[r2SCAN+D4] Ta2O3I4 in C2/m: volumetric mass density = 6.08 g/cm³
[r2SCAN+rVV10] Cu2AsF in P21: volumetric mass density = 6.71 g/cm³, formation energy ΔEcp relative to the most competing phases = 43 meV atom⁻¹, atomization energy per atom = 3.77 eV per atom, total density of states (TDOS) at EF = 0.26 per eV per atom
[r2SCAN] NdCr2Fe2Al8 in Fmmm: volumetric mass density = 4.66 g/cm³, formation energy ΔEcp relative to the most competing phases = 28 meV atom⁻¹, total density of states (TDOS) at EF = 0.34 per eV per atom
[r2SCAN+rVV10] TaLaON2 in Ima2, no. 46: volumetric mass density = 9.18 g/cm³, atomization energy per atom = 7.32 eV per atom
[r2SCAN] Ca2Li3SbO6 in C2/m, no. 12: volumetric mass density = 3.80 g/cm³, formation energy ΔEcp relative to the most competing phases = 24 meV atom⁻¹, atomization energy per atom = 4.77 eV per atom
[r2SCAN] Tm2Sr3Si5 in Immm, no. 71: volumetric mass density = 4.80 g/cm³, formation energy ΔEcp relative to the most competing phases = 146 meV atom⁻¹, total density of states (TDOS) at EF = 0.41 per eV per atom
[r2SCAN] WZr in P321, no. 150: volumetric mass density = 11.63 g/cm³, formation energy ΔEcp relative to the most competing phases = 23 meV atom⁻¹, atomization energy per atom = 6.91 eV per atom, total density of states (TDOS) at EF = 0.57 per eV per atom
[r2SCAN+U] VLa2O5 in P2_1, no. 4: volumetric mass density = 6.66 g/cm³, formation energy ΔEcp relative to the most competing phases = 24 meV atom⁻¹
[r2SCAN] PdLa2SiO6 in P1, no. 1: volumetric mass density = 5.73 g/cm³, formation energy ΔEcp relative to the most competing phases = 81 meV atom⁻¹, atomization energy per atom = 6.29 eV per atom
[r2SCAN] BeMg2O3 in Cmc2_1, no. 36: volumetric mass density = 3.00 g/cm³, atomization energy per atom = 5.49 eV per atom
[r2SCAN+rVV10] YNiGaS4 in Pnma: volumetric mass density = 3.94 g/cm³, atomization energy per atom = 4.79 eV per atom
[r2SCAN+rVV10] HfPtTeSe6 in P-31c, no. 163: volumetric mass density = 7.12 g/cm³, formation energy ΔEcp relative to the most competing phases = 78 meV atom⁻¹, atomization energy per atom = 4.10 eV per atom
[r2SCAN] Pt2TiGe in I4/mmm: volumetric mass density = 13.93 g/cm³, formation energy ΔEcp relative to the most competing phases = 208 meV atom⁻¹, atomization energy per atom = 5.64 eV per atom, total density of states (TDOS) at EF = 0.56 per eV per atom
[r2SCAN] Fe4YBaSi4 in P4/mmm, no. 123: volumetric mass density = 5.21 g/cm³, atomization energy per atom = 4.72 eV per atom, total density of states (TDOS) at EF = 0.49 per eV per atom
[r2SCAN+rVV10] GaAg3I4 in P1, no. 1: volumetric mass density = 5.79 g/cm³, formation energy ΔEcp relative to the most competing phases = 41 meV atom⁻¹, atomization energy per atom = 2.61 eV per atom, total density of states (TDOS) at EF = 0.07 per eV per atom
[r2SCAN] CuSrLiO2 in P-1, no. 2: volumetric mass density = 4.64 g/cm³, formation energy ΔEcp relative to the most competing phases = 90 meV atom⁻¹, atomization energy per atom = 4.48 eV per atom